First-principles data

Crystal	Case	Functional	Remark	Result
an O vacancy with added S near the interface of amorphous Al2O3 on amorphous InGaZnO4	6.4 Å into the amorphous InGaZnO4 from interface 1	HSE06 hybrid DFT	one site in one model; one charge is only metastable; the glass itself may hold the carrier; its depth differs with its charge; this method missed its lab check	ε(+2/+1) − E_VBM, a-InGaZnO4 3.14 eV
vacant O site near the boundary between non-crystalline SiO2 and non-crystalline InGaZnO4	site in the amorphous SiO2 film, 5.6 Å off interface 2, CN = 2 (Si)	HSE06 hybrid DFT	one site in one model; one charge is only metastable; not converged with the cell's size; this method missed its lab check	ε(+2/+1) − E_VBM, a-InGaZnO4 3.98 eV; (+2/+1) charge transition level below the CBM of amorphous InGaZnO4 -1.35 eV; ε(+2/+1) − E_VBM, a-SiO2 4.76 eV; (+2/+1) charge transition level below the CBM of amorphous SiO2 2.71 eV